Computed values

At the rVV10 level, monoclinic PoTeSe4 in P2/m (applied [100]–[010] shear of +3.6%) shows a strain energy of 2.794 meV/atom and a stress in shear of 0.845 GPa. At the PET-MAD-S 1.6 (machine-learned potential) level, monoclinic CuAlW2O8 in C2/c shows a Debye temperature (elastic) of 435.6 K. According to HSE12, hexagonal HfZr2B6 in P6/mmm (remark: without LO-TO splitting) has a maximum zone-center phonon frequency (no LO-TO splitting) of 822 cm^-1. At the HSE06 level, monoclinic Ca2PbSnO6 in P21/c shows a mean atomic volume of 13 A^3/atom. According to PBEsol, cubic Cd6HfO8 in Fm-3m (constrained to the Ca6HfO8 lattice) has a lowest zone-center optical phonon frequency (negative if imaginary) of 47.50 cm^-1. According to vdW-DF2, orthorhombic Ag2GeTe3 in Cmc21 has a formation energy of -0.1 eV/atom. When La2O3 (C-form, Ia-3) is measured, the optical gap is 5.6 eV (film, onset of strong absorption, UV absorption edge). According to r²SCAN0, hexagonal La2O3 (+1.5% axial strain along [1-100] at fixed cross-section) has a calculated minimum direct energy gap of 6.495 eV, a strain energy of 2.169 meV/atom and an applied uniaxial stress (σ > 0 for tension) of 3.228 GPa. At the rev-vdW-DF2 level, monoclinic Hg6Se2Te3S in C2 shows a mean atomic volume of 28 A^3/atom. At the PBEsol level, RbBiSeTe in R3m (remark: doubtful) shows a static relative permittivity of 29. At the HSE06 level, monoclinic Ti2TaCu3 in P2/m shows a mean atomic volume of 15 A^3/atom. According to vdW-DF-cx, trigonal Pb6SSeTe4 in P3m1 (remark: doubtful) has an electron effective mass of 0.14 m₀. According to LDA, tetragonal Sc2InN3 in I4/mmm (+0.75% (001) biaxial strain) has a mean atomic volume of 12 A^3/atom. At the rVV10 level, rhombohedral PtTe in R-3m (+0.8% (0001) biaxial strain) shows a lowest zone-center optical phonon frequency (negative if imaginary) of 78.83 cm^-1. At the r2SCAN level, monoclinic InGaS2 in P21/m shows a unit-cell edge length a of 6.810 Å, a b of 3.703 Å, a length of lattice vector c of 9.554 Å, a mass per unit volume of 3.653 g cm⁻³, a mean distance to the closest neighbouring atom of 2.369 Å and a cell angle beta (conventional cell) of 110.2 deg. At the PBEsol level, tetragonal NbMo4Pt2Cu in P-4m2 (remark: without LO-TO splitting) shows a maximum zone-center phonon frequency (no LO-TO splitting) of 304 cm^-1. According to HSE06, rhombohedral In3Al4P7 in R3m ([1-100] axis strained uniaxially by +3.6%) has a calculated bandgap of 1.8 eV.